Task: estimate the DFT-r2SCAN result for the point defect K_Ba in Ba2MgZn3Si4 (P-4m2) (1 in 8) (remark: doubtful).
Answer: average DOS within approximately ±0.4 eV of the Fermi level 0.244 states/eV per atom

Task: estimate the BEEF-vdW result for the point defect C_S in 2H-niobium disulfide (P6_3/mmc) (1 in 16).
Answer: average DOS within approximately ±0.4 eV of the Fermi level 0.554 states/eV per atom

Q: What does DFT-r2SCAN give for Ca4HfNb3N8 (R-3m)?
A: The average DOS within approximately ±0.4 eV of the Fermi level is 0.295 states/eV per atom.

Q: What does DFT-r2SCAN give for a neutral W vacancy in WFeIr2 (P4/mmm) (32-atom cell)?
A: The average DOS within approximately ±0.4 eV of the Fermi level is 0.667 states/eV per atom, the spin polarisation near the Fermi level is -6.63 %, the M_tot per cell is 17.34 μB and the largest single-site spin moment (m_max) is 2.780 μB.

Q: What does DFT-r2SCAN give for the point defect Cu_i (q = 0) in Hf3Ta2S5Se5 (P3m1) (45-atom cell)?
A: The average DOS within approximately ±0.4 eV of the Fermi level is 0.352 states/eV per atom.

Q: What does DFT-r2SCAN give for Sn substituting for Ru (site 4 of 4) in Ba2Ru7O18 (P-1) (1 in 7) (remark: doubtful)?
A: The average DOS within approximately ±0.4 eV of the Fermi level is 0.281 states/eV per atom and the largest single-site spin moment (m_max) is 1.422 μB.

Task: estimate the HISS result for Sc4GeCBi (P21/m).
Answer: average DOS within approximately ±0.4 eV of the Fermi level 0.511 states/eV per atom

Task: estimate the MS-PBEl result for a neutral Mo-on-W antisite (site 3 of 3) in W4Mo2C3 (Cm) (27-atom cell).
Answer: average DOS within approximately ±0.4 eV of the Fermi level 0.568 states/eV per atom

Q: What does DFT-PBEsol give for the point defect V_Al (q = 0) (next to 6 Al, 2 Co, 4 Ni and 2 Ru) in Ru3CoNi2Al6 (Amm2) (24-atom cell)?
A: The average DOS within approximately ±0.4 eV of the Fermi level is 0.672 states/eV per atom.

Task: estimate the DFT-PBEsol result for the point defect Ge_Sn in Fe4Co2SnSi (P-4m2) (12.5% Ge).
Answer: average DOS within approximately ±0.4 eV of the Fermi level 0.720 states/eV per atom, spin polarisation near the Fermi level -13.45 %, M_tot per cell 79.61 μB and largest single-site spin moment (m_max) 2.739 μB

Q: What does DFT-HSE06 give for ScCuGe (P31m)?
A: The average DOS within approximately ±0.4 eV of the Fermi level is 0.121 states/eV per atom.

Q: What does DFT-PBEsol give for Al substituting for Ge in Cr4InGeC2 (P-6m2) (1 in 4)?
A: The average DOS within approximately ±0.4 eV of the Fermi level is 0.906 states/eV per atom, the spin polarisation near the Fermi level is 2.44 % and the largest single-site spin moment (m_max) is 0.658 μB.

Task: estimate the DFT-HSE06 result for the point defect N_i (q = 0) in SrHf3N4 (P6_3/mmc) (48-atom cell).
Answer: average DOS within approximately ±0.4 eV of the Fermi level 0.182 states/eV per atom

Q: What does DFT-PBEsol give for the point defect Be_Si in CrB-type scandium monosilicide (8.33% Be)?
A: The average DOS within approximately ±0.4 eV of the Fermi level is 0.560 states/eV per atom.

Q: What does DFT-HSE06 give for the point defect V_Pt (q = 0) (6-fold site) in ThPtAl (P31m) (54-atom cell)?
A: The average DOS within approximately ±0.4 eV of the Fermi level is 0.417 states/eV per atom.

Q: What does vdW-DF3-opt2 give for a neutral In vacancy in YSc2InN (P4/mmm) (30-atom cell)?
A: The average DOS within approximately ±0.4 eV of the Fermi level is 0.677 states/eV per atom.

Q: What does DFT-r2SCAN give for the point defect Fe_Al (q = 0) in Ti2FeIr2CuAl2 (P-4m2) (32-atom cell)?
A: The average DOS within approximately ±0.4 eV of the Fermi level is 0.502 states/eV per atom, the spin polarisation near the Fermi level is 14.27 %, the M_tot per cell is 7.456 μB and the largest single-site spin moment (m_max) is 3.267 μB.

Task: estimate the DFT-HSE06 result for the point defect P_S in TiSn3S4Te4 (C2/m) (1 in 12).
Answer: average DOS within approximately ±0.4 eV of the Fermi level 0.204 states/eV per atom

Task: estimate the vdW-DF-cx result for Ni6AuZn5 (P2/m).
Answer: average DOS within approximately ±0.4 eV of the Fermi level 0.457 states/eV per atom

Q: What does DFT-PBEsol give for the point defect Ni_Pt (site 2 of 4) in Zr2Pt9Sn (P4/mmm) (1 in 18)?
A: The average DOS within approximately ±0.4 eV of the Fermi level is 0.251 states/eV per atom.

Task: estimate the r²SCAN+rVV10 result for the point defect In_Si in ε-FeSi-type nickel monosilicide (1 in 16) (remark: doubtful: the average over energy may be far from the value at the Fermi level itself, and can even change the other way).
Answer: average DOS within approximately ±0.4 eV of the Fermi level 0.314 states/eV per atom

Task: estimate the DFT-PBEsol result for Sr3YZn4 (P4/mmm).
Answer: average DOS within approximately ±0.4 eV of the Fermi level 0.680 states/eV per atom

Q: What does r²SCAN+SOC give for the point defect Ni_Cu in Sc2Cu2In (P4/mbm) (1 in 12)?
A: The average DOS within approximately ±0.4 eV of the Fermi level is 0.631 states/eV per atom.

Task: estimate the DFT-r2SCAN result for SrPt4Ga2 (P4_2/mnm).
Answer: average DOS within approximately ±0.4 eV of the Fermi level 0.361 states/eV per atom